{"formula": "gaseous Cl2⁺", "case": "doublet, cation of: chlorine", "xc": "ωB97X-D3(BJ)", "chlorine–chlorine distance [Å]": 1.878}
{"formula": "gaseous Cl2⁻", "case": "doublet, anion of: chlorine", "xc": "ωB97X-D3(BJ)", "chlorine–chlorine distance [Å]": 2.597}